DFT results

We ran r2SCAN on CsNa<sub>3</sub>N<sub>4</sub>O<sub>12</sub> (R32, rhombohedral) and found that its effective mass of electrons is 2.90 m₀.